Computed values

Formula; Symmetry; Theory; Remark; Computed E_b of the optical-gap exciton [eV]
MgCdSiSe4; I-4; the Wannier-Mott model (on r2SCAN's masses and permittivity); by the Wannier-Mott model; 0.06